Relaxed structures from a DFT study of an As vacancy near the interface of pseudomorphic In0.5Ga0.5As on InP(001)

They can include metastable forms and reference structures, such as a clean host or a free molecule. Learned potentials proposed many of the starting structures, and made any amorphous part.

A periodic cell (As55Ga24In72P40, charge +2, net moment 1 μB), relaxed in r2SCAN:
191
Lattice="11.8138 0 0 0 11.8138 0 0 0 35.5036" pbc="T T T"
As 4.366 1.601 0.77
As 10.271 1.601 0.775
As 1.526 4.365 0.777
As 7.434 4.362 0.769
As 4.363 7.506 0.774
As 10.275 7.507 0.771
As 1.527 10.268 0.769
As 7.433 10.28 0.778
In 5.905 0.047 2.218
In 11.812 0.032 2.203
Ga 2.955 2.989 2.249
In -0.001 5.945 2.213
In 5.904 5.938 2.203
Ga 8.86 8.899 2.246
Ga 8.856 2.991 2.251
Ga 2.945 8.894 2.251
As 1.599 1.492 3.688
As 7.496 1.518 3.712
As 4.301 4.493 3.698
As 10.201 4.497 3.699
As 1.594 7.407 3.709
As 7.503 7.407 3.684
As 4.297 10.397 3.693
As 10.211 10.397 3.697
In 0.005 3.001 5.128
In 5.899 8.898 5.136
Ga 2.952 0.046 5.174
Ga 8.854 0.047 5.166
In 5.909 3.031 5.174
Ga 2.957 5.953 5.184
Ga 8.855 5.97 5.173
In 11.809 8.909 5.162
As 4.317 1.528 6.624
As 10.216 1.537 6.61
As 1.583 4.474 6.621
As 4.321 7.437 6.642
As 10.205 7.443 6.648
As 1.608 10.37 6.643
As 7.492 10.373 6.614
As 7.465 4.562 6.661
Ga 8.867 3.064 8.026
In 0.012 0.062 8.064
Ga 2.956 3.008 8.074
In 0.001 5.96 8.091
Ga 2.983 8.902 8.126
Ga 8.802 8.891 8.102
In 5.872 11.812 8.076
In 5.916 6.064 8.211
As 1.59 1.535 9.536
As 7.457 1.59 9.46
As 10.23 10.344 9.547
As 4.318 4.473 9.553
As 10.199 4.495 9.55
As 1.593 7.427 9.564
As 4.359 10.346 9.618
As 7.446 7.607 9.748
Ga 9.138 0.364 10.669
Ga 2.966 0.055 10.97
In 0.021 3.034 10.997
In 5.873 2.985 11.045
Ga 8.807 5.949 11.008
Ga 2.984 5.962 11.012
In 0.04 8.914 11.063
In 6.032 9.261 11.423
As 4.365 1.407 12.482
As 10.265 1.491 12.48
As 1.644 4.443 12.476
As 7.497 4.444 12.479
As 10.258 7.349 12.464
As 4.372 7.431 12.46
As 1.661 10.356 12.48
In 6.011 11.405 13.579
Ga 2.98 2.899 13.914
Ga 8.808 2.907 13.918
In 5.863 5.876 13.944
In 0.036 11.767 13.938
In 0.018 5.834 13.992
Ga 2.97 8.803 13.95
Ga 9.098 8.512 14.23
As 7.441 1.279 15.198
As 1.598 1.474 15.393
As 10.196 4.331 15.397
As 4.307 4.351 15.399
As 1.596 7.363 15.414
As 4.349 10.285 15.351
As 10.227 10.291 15.403
As 7.453 7.3 15.489
In 5.912 2.792 16.785
Ga 2.953 5.853 16.846
Ga 2.979 11.774 16.799
Ga 8.806 11.779 16.81
In 11.811 2.905 16.913
Ga 8.859 5.791 16.89
In 0.013 8.799 16.936
In 5.872 8.855 16.933
As 4.367 1.325 18.304
As 10.25 1.319 18.291
As 7.41 4.385 18.279
As 1.536 4.484 18.323
As 4.361 7.234 18.321
As 10.259 7.226 18.325
As 1.56 10.403 18.3
As 7.45 10.396 18.328
In 2.957 2.907 19.878
In 8.856 2.889 19.89
In 5.908 5.826 19.906
In 0 5.863 19.945
In 2.95 8.816 19.89
In 8.857 8.812 19.896
In 5.903 11.774 19.939
In 11.807 11.766 19.915
P 1.461 1.457 21.363
P 7.37 1.454 21.389
P 4.432 4.362 21.377
P 10.333 4.362 21.373
P 7.365 7.344 21.359
P 1.465 7.37 21.383
P 4.431 10.275 21.378
P 10.343 10.274 21.374
In 2.954 5.871 22.847
In 8.857 5.868 22.846
In 2.946 11.781 22.845
In 5.904 2.919 22.894
In 11.813 2.915 22.882
In 5.904 8.813 22.877
In 11.812 8.828 22.893
In 8.861 11.773 22.852
P 4.415 1.439 24.335
P 10.327 1.439 24.335
P 1.476 4.407 24.331
P 7.383 4.41 24.339
P 4.419 7.346 24.336
P 10.323 7.346 24.333
P 1.477 10.318 24.338
P 7.382 10.305 24.33
In 2.95 2.931 25.821
In 8.86 2.93 25.822
In 5.906 5.885 25.825
In 11.812 5.883 25.819
In 2.953 8.838 25.822
In 8.858 8.835 25.822
In 5.905 11.786 25.817
In 11.812 11.792 25.825
P 1.469 1.462 27.294
P 7.375 1.458 27.289
P 4.425 4.414 27.293
P 10.333 4.415 27.293
P 1.469 7.367 27.291
P 7.376 7.367 27.295
P 4.426 10.321 27.293
P 10.332 10.32 27.292
In 5.906 2.943 28.774
In 11.812 2.945 28.776
In 2.952 5.898 28.777
In 8.86 5.897 28.778
In 5.906 8.851 28.777
In 11.812 8.851 28.776
In 2.953 11.805 28.777
In 8.858 11.804 28.775
P 10.325 1.483 30.249
P 4.418 1.483 30.251
P 1.476 4.42 30.251
P 7.382 4.42 30.251
P 4.418 7.39 30.251
P 10.325 7.39 30.251
P 1.476 10.327 30.251
P 7.383 10.327 30.25
In 5.906 0.004 31.71
In 11.812 0.006 31.71
In 5.906 5.913 31.712
In 11.813 5.911 31.71
In 2.952 2.958 31.752
In 8.86 2.959 31.751
In 2.953 8.865 31.752
In 8.858 8.866 31.752
P 1.463 1.466 33.212
P 7.371 1.465 33.208
P 4.43 4.467 33.21
P 10.338 4.466 33.211
P 1.465 7.371 33.209
P 7.37 7.375 33.214
P 4.431 10.373 33.211
P 10.336 10.374 33.21
In 2.953 0.019 34.716
In 8.859 0.022 34.716
In -0.001 2.974 34.667
In 5.906 2.972 34.661
In 2.952 5.926 34.717
In 8.86 5.927 34.716
In 5.905 8.883 34.67
In 11.812 8.878 34.661

A periodic cell (As55Ga24In72P40, charge -4, net moment 1 μB), relaxed in r2SCAN:
191
Lattice="11.8138 0 0 0 11.8138 0 0 0 35.5036" pbc="T T T"
As 4.353 1.603 0.785
As 10.254 1.608 0.789
As 1.507 4.377 0.782
As 7.419 4.371 0.789
As 4.346 7.513 0.788
As 10.258 7.512 0.786
As 1.511 10.277 0.788
As 7.408 10.292 0.779
In 11.789 0.039 2.234
In 11.791 5.946 2.25
In 5.886 5.95 2.235
In 5.881 0.045 2.258
Ga 2.929 2.997 2.269
Ga 8.838 2.997 2.286
Ga 2.93 8.901 2.284
Ga 8.828 8.912 2.263
As 1.572 1.51 3.708
As 7.476 1.517 3.735
As 4.274 4.496 3.711
As 10.178 4.502 3.732
As 1.566 7.418 3.73
As 7.475 7.432 3.708
As 4.272 10.4 3.731
As 10.168 10.407 3.709
Ga 8.821 0.048 5.225
Ga 2.916 0.059 5.215
In 5.875 3.024 5.205
In 11.785 2.998 5.189
Ga 2.925 5.956 5.213
Ga 8.829 5.99 5.21
In 5.88 8.915 5.206
In 11.76 8.916 5.189
As 1.515 10.412 6.645
As 4.293 1.526 6.652
As 10.182 1.538 6.659
As 1.556 4.484 6.652
As 7.441 4.556 6.653
As 4.279 7.436 6.665
As 10.177 7.455 6.682
As 7.468 10.386 6.679
Ga 2.929 3.006 8.117
Ga 8.802 3.057 8.092
In 11.783 5.969 8.148
Ga 2.892 8.934 8.105
In 11.735 0.045 8.189
In 5.877 0.056 8.176
In 5.887 6.028 8.225
Ga 8.817 8.92 8.198
As 7.473 1.611 9.546
As 1.567 1.543 9.567
As 4.281 4.468 9.588
As 10.168 4.5 9.583
As 1.552 7.459 9.594
As 4.238 10.373 9.558
As 7.414 7.553 9.721
As 10.116 10.423 9.674
In 0.002 3.039 11.04
Ga 2.926 5.948 11.049
Ga 2.979 0.104 11.059
In 5.802 2.928 11.11
Ga 8.807 5.979 11.078
In 11.752 8.921 11.098
Ga 8.695 0.136 11.154
In 5.838 9.147 11.281
As 10.298 1.515 12.472
As 7.498 4.414 12.498
As 1.598 4.469 12.505
As 4.31 7.368 12.485
As 1.628 10.353 12.491
As 4.474 1.27 12.623
As 10.148 7.449 12.572
In 7.194 10.834 13.053
Ga 3.029 2.865 13.826
Ga 8.864 2.874 13.944
In 5.928 5.913 13.97
In 11.791 5.929 13.98
Ga 3.041 8.891 13.976
In 0.023 11.801 13.968
Ga 8.755 8.954 14.091
As 7.468 1.179 15.108
As 4.558 10.438 15.155
As 1.665 1.47 15.392
As 4.345 4.329 15.367
As 10.229 4.354 15.41
As 1.655 7.376 15.409
As 7.533 7.329 15.505
As 10.34 10.253 15.49
In 5.98 2.729 16.68
Ga 3.091 11.701 16.693
Ga 8.894 11.799 16.745
Ga 3.006 5.84 16.802
In 5.854 8.881 16.803
In 0.046 2.9 16.866
Ga 8.868 5.801 16.867
In 0.103 8.8 16.953
As 4.407 1.316 18.264
As 10.301 1.333 18.299
As 7.436 4.351 18.257
As 1.575 4.486 18.309
As 4.403 7.245 18.296
As 10.299 7.224 18.324
As 1.656 10.408 18.312
As 7.482 10.391 18.267
In 3.004 2.894 19.816
In 5.944 5.816 19.84
In 8.873 8.824 19.828
In 8.891 2.887 19.857
In 0.032 5.861 19.911
In 3.007 8.807 19.865
In 0.048 11.76 19.867
In 5.952 11.765 19.865
P 7.396 7.341 21.335
P 7.4 1.444 21.377
P 1.504 1.459 21.352
P 4.463 4.36 21.355
P 10.366 4.36 21.373
P 1.5 7.367 21.379
P 4.486 10.278 21.372
P 10.372 10.273 21.351
In 0.034 2.908 22.85
In 2.984 5.86 22.811
In 8.882 5.872 22.806
In 5.944 8.806 22.843
In 2.984 11.775 22.804
In 8.89 11.765 22.812
In 5.93 2.913 22.851
In 0.019 8.826 22.853
P 4.44 1.438 24.327
P 10.352 1.435 24.32
P 1.501 4.405 24.326
P 7.405 4.41 24.32
P 4.445 7.342 24.319
P 10.344 7.346 24.325
P 1.5 10.319 24.318
P 7.411 10.303 24.325
In 2.971 2.926 25.802
In 8.878 2.926 25.788
In 0.017 5.88 25.797
In 5.924 5.879 25.798
In 2.971 8.833 25.787
In 8.879 8.832 25.806
In 0.018 11.787 25.798
In 5.926 11.782 25.794
P 1.481 1.46 27.286
P 7.392 1.461 27.278
P 4.44 4.415 27.287
P 10.344 4.411 27.279
P 1.484 7.37 27.28
P 7.387 7.365 27.287
P 4.437 10.317 27.278
P 10.349 10.322 27.287
In 0.006 2.944 28.764
In 5.917 2.94 28.764
In 2.96 5.898 28.766
In 8.87 5.893 28.764
In 0.01 8.848 28.766
In 5.912 8.85 28.765
In 2.963 11.8 28.763
In 8.868 11.805 28.766
P 4.423 1.482 30.241
P 1.478 4.424 30.243
P 7.386 4.423 30.25
P 10.33 7.389 30.242
P 1.48 10.33 30.25
P 7.385 10.331 30.242
P 10.329 1.485 30.251
P 4.422 7.391 30.251
In 5.904 0.006 31.712
In 11.812 0.005 31.721
In 2.953 2.958 31.748
In 5.905 5.912 31.721
In 11.811 5.912 31.712
In 8.859 8.866 31.749
In 8.858 2.961 31.758
In 2.95 8.867 31.758
P 1.46 1.472 33.215
P 7.364 1.472 33.212
P 4.423 4.466 33.213
P 10.331 4.471 33.216
P 1.457 7.377 33.213
P 7.366 7.38 33.216
P 4.423 10.378 33.214
P 10.329 10.374 33.213
In 2.939 0.021 34.737
In 8.854 0.029 34.73
In 5.899 2.979 34.683
In 11.799 2.971 34.684
In 2.948 5.932 34.732
In 8.846 5.929 34.737
In 5.89 8.88 34.684
In 11.804 8.885 34.682

A periodic cell (As55Ga24In72P40, charge -4, net moment 1 μB), relaxed in r2SCAN:
191
Lattice="11.8138 0 0 0 11.8138 0 0 0 35.5036" pbc="T T T"
As 4.38 1.605 0.793
As 10.282 1.597 0.787
As 1.538 4.373 0.794
As 7.445 4.368 0.787
As 4.381 7.503 0.783
As 10.291 7.509 0.795
As 1.539 10.274 0.788
As 7.449 10.29 0.795
In 0.006 0.033 2.249
In 5.932 0.063 2.257
Ga 2.976 3.009 2.284
Ga 8.865 2.986 2.284
In 5.92 5.946 2.253
In 0.022 5.956 2.257
Ga 2.97 8.897 2.281
Ga 8.881 8.912 2.28
As 1.619 1.506 3.701
As 4.323 4.496 3.74
As 10.217 4.491 3.711
As 1.627 7.414 3.737
As 7.524 7.425 3.706
As 4.338 10.391 3.704
As 10.223 10.395 3.737
As 7.509 1.532 3.758
Ga 8.856 0.038 5.231
Ga 2.986 0.054 5.188
In 0.017 3 5.176
Ga 3 5.978 5.244
Ga 8.872 5.968 5.205
In 0.03 8.916 5.216
In 5.939 8.915 5.21
In 5.931 3.051 5.261
As 10.226 1.538 6.635
As 1.61 4.483 6.64
As 1.662 10.387 6.635
As 4.337 1.513 6.655
As 7.48 4.605 6.714
As 10.243 7.418 6.654
As 4.351 7.464 6.698
As 7.512 10.383 6.694
In 0.053 0.057 8.073
Ga 2.985 3.019 8.115
Ga 8.842 3.037 8.079
In 0.033 5.955 8.154
Ga 8.888 8.872 8.171
Ga 3.056 8.999 8.206
In 5.832 11.79 8.211
In 5.97 6.146 8.327
As 1.612 1.535 9.547
As 7.519 1.536 9.488
As 10.315 10.371 9.504
As 4.342 4.497 9.583
As 10.22 4.455 9.557
As 1.662 7.426 9.566
As 4.494 10.211 9.797
As 7.496 7.704 9.862
Ga 8.724 11.69 10.931
Ga 2.998 11.794 10.934
In 11.782 2.939 11.045
In 5.925 2.959 11.015
Ga 8.877 5.973 11.004
In 0.025 8.863 11.027
Ga 3.053 6.013 11.109
In 7.137 9.781 11.954
As 4.531 7.602 12.307
As 10.153 1.385 12.402
As 4.278 1.484 12.447
As 1.621 4.43 12.442
As 7.5 4.465 12.474
As 10.341 7.274 12.495
As 1.614 10.358 12.475
Ga 8.738 8.689 13.745
In 5.777 11.522 13.668
Ga 3.004 8.774 13.835
Ga 2.926 2.927 13.881
Ga 8.81 2.871 13.856
In 5.818 5.957 13.877
In 11.748 11.758 13.918
In 0.036 5.796 13.984
As 7.4 1.313 15.212
As 10.115 10.195 15.289
As 1.564 1.448 15.368
As 10.171 4.311 15.384
As 4.293 4.368 15.361
As 7.506 7.292 15.416
As 1.605 7.368 15.379
As 4.237 10.258 15.412
Ga 8.806 11.736 16.705
In 5.889 2.821 16.755
Ga 8.807 5.794 16.828
Ga 2.94 5.856 16.796
In 5.893 8.8 16.823
In 11.749 8.809 16.804
Ga 2.893 11.746 16.809
In 11.783 2.881 16.867
As 4.331 1.326 18.282
As 10.214 1.29 18.263
As 7.39 4.389 18.286
As 1.514 4.476 18.297
As 4.351 7.234 18.296
As 10.241 7.217 18.287
As 1.47 10.362 18.297
As 7.422 10.383 18.279
In 2.931 2.903 19.837
In 8.83 2.865 19.837
In 2.919 8.805 19.827
In 8.832 8.804 19.824
In 5.881 5.826 19.868
In 11.788 5.861 19.89
In 5.878 11.76 19.873
In 11.757 11.751 19.883
P 1.43 1.446 21.343
P 10.31 4.347 21.346
P 7.346 7.343 21.34
P 4.403 10.263 21.348
P 7.343 1.435 21.373
P 4.407 4.356 21.369
P 1.445 7.358 21.368
P 10.3 10.258 21.372
In 11.79 2.91 22.843
In 2.931 5.864 22.818
In 8.838 5.859 22.797
In 5.882 8.81 22.833
In 2.925 11.771 22.796
In 8.829 11.762 22.827
In 5.884 2.907 22.859
In 11.789 8.818 22.857
P 4.392 1.425 24.317
P 10.308 1.432 24.324
P 1.453 4.396 24.319
P 7.368 4.402 24.323
P 4.403 7.341 24.324
P 10.302 7.33 24.316
P 1.46 10.311 24.323
P 7.352 10.293 24.322
In 2.937 2.925 25.793
In 8.843 2.924 25.802
In 5.891 5.878 25.803
In 11.797 5.879 25.796
In 2.936 8.833 25.801
In 8.844 8.827 25.794
In 5.886 11.783 25.795
In 11.796 11.785 25.804
P 1.458 1.456 27.287
P 7.359 1.451 27.28
P 4.411 4.405 27.28
P 10.321 4.409 27.288
P 1.455 7.36 27.281
P 7.365 7.361 27.288
P 4.413 10.315 27.289
P 10.317 10.31 27.28
In 5.899 2.945 28.764
In 11.804 2.941 28.773
In 2.948 5.897 28.764
In 8.85 5.894 28.774
In 5.897 8.848 28.774
In 11.806 8.851 28.764
In 2.942 11.802 28.774
In 8.853 11.803 28.763
P 4.415 1.481 30.25
P 10.319 1.477 30.248
P 1.473 4.419 30.25
P 4.413 7.384 30.25
P 10.323 7.387 30.25
P 1.47 10.323 30.25
P 7.376 4.417 30.25
P 7.38 10.326 30.25
In 0.004 0.011 31.718
In 5.904 0.004 31.723
In 5.911 5.92 31.721
In 11.811 5.91 31.723
In 2.95 2.957 31.762
In 8.865 2.965 31.756
In 2.959 8.872 31.758
In 8.857 8.864 31.762
P 1.467 1.466 33.224
P 7.376 1.469 33.211
P 4.434 4.466 33.213
P 10.341 4.465 33.223
P 1.47 7.375 33.212
P 7.376 7.375 33.227
P 4.434 10.373 33.223
P 10.344 10.372 33.212
In 2.966 0.029 34.744
In 8.867 0.023 34.733
In 0.01 2.981 34.694
In 5.914 2.976 34.688
In 2.959 5.93 34.737
In 8.875 5.934 34.745
In 0.008 8.881 34.688
In 5.921 8.894 34.696

A periodic cell (As55Ga24In72P40, charge -3), relaxed in r2SCAN:
191
Lattice="11.8138 0 0 0 11.8138 0 0 0 35.5036" pbc="T T T"
As 4.345 1.601 0.777
As 10.25 1.605 0.777
As 1.5 4.377 0.775
As 7.41 4.374 0.778
As 4.343 7.51 0.776
As 10.251 7.511 0.778
As 1.502 10.28 0.778
As 7.4 10.292 0.772
In 11.78 0.038 2.239
In 5.878 5.949 2.239
In 11.783 5.945 2.243
In 5.873 0.043 2.251
Ga 2.922 2.995 2.261
Ga 8.829 2.995 2.272
Ga 2.921 8.899 2.27
Ga 8.821 8.91 2.255
As 1.565 1.513 3.698
As 7.47 1.519 3.717
As 4.266 4.491 3.701
As 10.17 4.495 3.713
As 1.56 7.421 3.712
As 7.468 7.434 3.698
As 4.264 10.393 3.713
As 10.16 10.402 3.699
Ga 2.904 0.052 5.204
Ga 8.816 0.05 5.214
In 5.871 3.023 5.198
In 11.774 2.995 5.185
Ga 2.92 5.959 5.202
Ga 8.816 5.982 5.198
In 5.868 8.913 5.202
In 11.756 8.916 5.183
As 4.286 1.518 6.633
As 1.547 4.489 6.636
As 7.434 4.553 6.644
As 1.508 10.412 6.638
As 10.174 1.535 6.65
As 4.271 7.433 6.656
As 10.171 7.446 6.662
As 7.459 10.39 6.663
Ga 2.92 3.003 8.102
Ga 8.795 3.054 8.087
In 11.774 5.968 8.143
Ga 2.885 8.932 8.101
In 11.725 0.043 8.186
In 5.867 0.055 8.17
In 5.878 6.024 8.218
Ga 8.81 8.916 8.181
As 7.463 1.609 9.537
As 1.559 1.544 9.555
As 4.272 4.464 9.574
As 10.162 4.497 9.576
As 1.544 7.459 9.585
As 4.233 10.371 9.551
As 7.409 7.551 9.706
As 10.104 10.418 9.662
In 11.809 3.037 11.037
Ga 2.918 5.945 11.041
Ga 2.972 0.105 11.051
Ga 8.676 0.13 11.15
In 5.795 2.929 11.104
Ga 8.801 5.98 11.071
In 11.743 8.92 11.092
In 5.841 9.148 11.272
As 10.287 1.51 12.462
As 7.491 4.415 12.49
As 1.593 4.467 12.5
As 4.306 7.369 12.472
As 1.621 10.354 12.482
As 4.468 1.269 12.614
As 10.139 7.451 12.567
In 7.176 10.838 13.066
Ga 3.024 2.864 13.824
Ga 8.859 2.875 13.938
In 5.92 5.913 13.964
In 11.787 5.931 13.976
Ga 3.036 8.891 13.967
In 0.014 11.801 13.962
Ga 8.747 8.954 14.093
As 7.462 1.185 15.11
As 4.556 10.436 15.148
As 1.658 1.469 15.387
As 4.339 4.331 15.365
As 10.225 4.355 15.405
As 1.65 7.379 15.405
As 7.527 7.327 15.503
As 10.333 10.255 15.488
In 5.975 2.735 16.683
Ga 3.089 11.705 16.687
Ga 8.889 11.802 16.745
Ga 3 5.843 16.8
In 5.851 8.882 16.8
In 0.042 2.901 16.863
Ga 8.865 5.802 16.864
In 0.099 8.803 16.951
As 4.401 1.319 18.265
As 10.297 1.336 18.3
As 7.434 4.356 18.259
As 1.569 4.487 18.31
As 4.398 7.249 18.296
As 10.294 7.228 18.325
As 1.653 10.412 18.309
As 7.476 10.393 18.269
In 3 2.898 19.817
In 5.94 5.822 19.839
In 8.87 8.829 19.829
In 8.887 2.89 19.856
In 0.027 5.864 19.91
In 3.002 8.811 19.863
In 0.046 11.764 19.865
In 5.946 11.769 19.864
P 7.391 7.345 21.341
P 7.396 1.448 21.381
P 1.5 1.462 21.358
P 4.459 4.366 21.361
P 10.361 4.364 21.378
P 1.496 7.37 21.383
P 4.479 10.282 21.376
P 10.369 10.28 21.357
In 2.98 5.866 22.812
In 8.877 5.875 22.808
In 5.938 8.811 22.844
In 2.98 11.779 22.806
In 8.887 11.771 22.814
In 0.028 2.912 22.851
In 5.928 2.918 22.851
In 0.016 8.831 22.853
P 4.437 1.444 24.331
P 10.347 1.442 24.331
P 1.496 4.41 24.331
P 7.401 4.414 24.33
P 4.44 7.348 24.33
P 10.341 7.352 24.329
P 1.496 10.323 24.328
P 7.407 10.308 24.33
In 2.966 2.931 25.801
In 8.874 2.932 25.796
In 0.012 5.885 25.796
In 5.92 5.885 25.802
In 2.967 8.839 25.795
In 8.874 8.837 25.805
In 0.014 11.792 25.801
In 5.921 11.787 25.793
P 1.478 1.466 27.292
P 7.385 1.464 27.286
P 4.434 4.419 27.291
P 10.341 4.42 27.289
P 1.478 7.373 27.287
P 7.385 7.371 27.293
P 4.435 10.325 27.288
P 10.343 10.326 27.292
In 0.002 2.947 28.766
In 5.91 2.944 28.764
In 2.955 5.9 28.766
In 8.863 5.899 28.768
In 0.003 8.852 28.766
In 5.908 8.853 28.767
In 2.957 11.806 28.766
In 8.863 11.807 28.766
P 4.417 1.488 30.248
P 10.324 1.489 30.249
P 1.474 4.426 30.249
P 7.381 4.426 30.248
P 4.416 7.395 30.249
P 10.324 7.395 30.25
P 1.475 10.333 30.248
P 7.381 10.333 30.249
In 5.899 0.008 31.714
In 11.806 0.007 31.713
In 5.899 5.914 31.714
In 11.806 5.914 31.714
In 2.946 2.961 31.753
In 8.852 2.962 31.752
In 2.944 8.868 31.753
In 8.852 8.868 31.755
P 1.453 1.472 33.211
P 7.359 1.475 33.208
P 4.418 4.471 33.211
P 10.324 4.472 33.21
P 1.452 7.379 33.21
P 7.359 7.379 33.211
P 4.416 10.379 33.208
P 10.325 10.379 33.211
In 2.935 0.022 34.732
In 8.841 0.026 34.728
In 5.889 2.975 34.681
In 11.794 2.975 34.679
In 2.935 5.93 34.73
In 8.843 5.93 34.731
In 5.885 8.884 34.679
In 11.795 8.881 34.68

A periodic cell (As55Ga24In72P40, charge -3), relaxed in r2SCAN:
191
Lattice="11.8138 0 0 0 11.8138 0 0 0 35.5036" pbc="T T T"
As 4.379 1.601 0.781
As 10.28 1.593 0.784
As 1.534 4.374 0.784
As 7.441 4.366 0.784
As 4.379 7.499 0.781
As 10.289 7.503 0.783
As 1.535 10.271 0.784
As 7.444 10.29 0.785
In 0.004 0.031 2.249
In 5.924 0.057 2.258
Ga 2.966 3 2.274
Ga 8.865 2.987 2.281
In 5.918 5.943 2.252
In 0.015 5.95 2.258
Ga 2.969 8.898 2.277
Ga 8.872 8.904 2.269
As 1.614 1.506 3.695
As 7.505 1.533 3.746
As 4.316 4.489 3.723
As 10.212 4.487 3.71
As 1.622 7.415 3.725
As 7.519 7.424 3.701
As 4.333 10.387 3.703
As 10.216 10.389 3.72
Ga 8.849 0.034 5.222
Ga 2.983 0.055 5.184
In 0.014 2.998 5.177
Ga 2.991 5.971 5.235
Ga 8.868 5.969 5.203
In 0.021 8.913 5.21
In 5.936 8.913 5.21
In 5.924 3.048 5.257
As 10.22 1.533 6.625
As 1.605 4.483 6.636
As 1.652 10.39 6.622
As 4.333 1.511 6.652
As 7.472 4.607 6.706
As 10.239 7.416 6.65
As 4.344 7.458 6.686
As 7.507 10.384 6.689
In 0.048 0.057 8.071
Ga 2.983 3.021 8.113
Ga 8.834 3.035 8.072
In 0.029 5.955 8.154
Ga 8.888 8.876 8.167
Ga 3.044 8.996 8.194
In 5.827 11.788 8.211
In 5.961 6.148 8.327
As 1.608 1.537 9.54
As 7.514 1.536 9.485
As 10.214 4.453 9.55
As 10.313 10.372 9.503
As 4.338 4.497 9.582
As 1.658 7.426 9.563
As 4.482 10.204 9.784
As 7.497 7.707 9.857
Ga 8.726 11.695 10.928
Ga 2.994 11.791 10.928
In 11.778 2.94 11.043
In 5.924 2.96 11.015
Ga 8.874 5.971 11.003
In 0.023 8.864 11.027
Ga 3.05 6.015 11.109
In 7.152 9.78 11.959
As 4.53 7.603 12.304
As 10.153 1.387 12.402
As 4.276 1.481 12.441
As 1.621 4.431 12.441
As 7.498 4.466 12.474
As 10.342 7.273 12.493
As 1.613 10.357 12.474
In 5.774 11.521 13.663
Ga 8.745 8.686 13.751
Ga 3.004 8.774 13.834
Ga 2.928 2.927 13.88
Ga 8.81 2.872 13.857
In 5.816 5.959 13.875
In 11.749 11.759 13.918
In 0.038 5.796 13.985
As 7.402 1.313 15.214
As 10.12 10.197 15.294
As 1.566 1.448 15.369
As 10.172 4.312 15.385
As 4.294 4.37 15.363
As 7.506 7.291 15.417
As 1.607 7.369 15.382
As 4.239 10.258 15.411
Ga 8.809 11.738 16.709
In 5.892 2.822 16.756
Ga 8.809 5.794 16.829
Ga 2.943 5.858 16.8
In 5.897 8.802 16.823
In 11.753 8.81 16.809
Ga 2.897 11.746 16.809
In 11.785 2.883 16.866
As 4.333 1.327 18.284
As 10.219 1.295 18.27
As 7.394 4.39 18.292
As 1.516 4.476 18.3
As 4.356 7.239 18.303
As 10.243 7.217 18.29
As 1.476 10.363 18.304
As 7.425 10.384 18.283
In 2.935 2.904 19.837
In 8.835 2.869 19.843
In 2.924 8.808 19.833
In 8.835 8.806 19.825
In 5.886 5.829 19.872
In 11.792 5.863 19.89
In 5.882 11.762 19.873
In 11.763 11.753 19.887
P 1.437 1.449 21.354
P 7.347 1.436 21.378
P 4.41 4.358 21.374
P 10.316 4.353 21.358
P 7.352 7.346 21.352
P 1.448 7.359 21.373
P 4.409 10.269 21.359
P 10.304 10.26 21.376
In 11.795 2.912 22.85
In 2.935 5.866 22.818
In 8.842 5.862 22.806
In 5.887 8.812 22.84
In 2.93 11.775 22.805
In 8.834 11.764 22.827
In 5.889 2.91 22.857
In 11.793 8.821 22.856
P 4.399 1.431 24.329
P 10.31 1.433 24.329
P 1.46 4.401 24.33
P 7.37 4.403 24.329
P 4.406 7.342 24.33
P 10.309 7.337 24.328
P 1.462 10.312 24.329
P 7.36 10.298 24.333
In 2.94 2.927 25.802
In 8.848 2.927 25.802
In 5.895 5.881 25.802
In 11.8 5.88 25.803
In 2.941 8.836 25.801
In 8.847 8.829 25.803
In 5.889 11.784 25.802
In 11.801 11.789 25.803
P 1.46 1.456 27.291
P 7.365 1.455 27.288
P 4.417 4.41 27.29
P 10.323 4.41 27.291
P 1.461 7.363 27.29
P 7.367 7.361 27.293
P 4.415 10.316 27.293
P 10.323 10.315 27.289
In 5.9 2.943 28.771
In 11.807 2.943 28.771
In 2.947 5.897 28.772
In 8.854 5.895 28.773
In 5.901 8.85 28.771
In 11.807 8.85 28.771
In 2.946 11.803 28.773
In 8.853 11.802 28.77
P 10.322 1.479 30.25
P 4.415 1.48 30.251
P 1.474 4.418 30.251
P 7.379 4.419 30.252
P 4.417 7.387 30.252
P 10.323 7.386 30.252
P 1.473 10.325 30.252
P 7.38 10.324 30.252
In 0 0.006 31.72
In 5.906 0.005 31.72
In -0.001 5.911 31.72
In 5.908 5.915 31.723
In 2.952 2.958 31.761
In 8.861 2.959 31.758
In 2.954 8.867 31.76
In 8.86 8.865 31.761
P 1.467 1.466 33.217
P 7.375 1.467 33.211
P 4.433 4.464 33.212
P 10.341 4.463 33.215
P 1.469 7.372 33.211
P 7.376 7.375 33.22
P 4.433 10.372 33.216
P 10.342 10.37 33.212
In 2.959 0.022 34.743
In 8.867 0.023 34.731
In 0.004 2.975 34.693
In 5.914 2.976 34.685
In 2.959 5.929 34.736
In 8.868 5.928 34.743
In 0.008 8.881 34.686
In 5.914 8.888 34.696
